oxidation of the Si-C bond of Si(OH)2F-CH3 (model cluster, low-k organosilicate) by aqueous HO2⁻ (3 further explicit waters, etchant at 1 mol/L, multistep oxidation) was studied in ωB97M-V/SMD//B3LYP-D4 (remark: this method missed its lab check; probably too high, as this functional overestimates saddles with a long O-O bond), where its gas-phase electronic part of the Gibbs energy barrier at 25 °C equals 141.8 kJ/mol, its continuum solvation part of the Gibbs energy barrier at 25 °C equals -19.0 kJ/mol, its zero-point part of the Gibbs energy barrier at 25 °C equals -2.3 kJ/mol, its thermal enthalpy part of the Gibbs energy barrier at 25 °C equals -3.1 kJ/mol and its entropic (-TΔS) part of the Gibbs energy barrier at 25 °C equals 10.1 kJ/mol.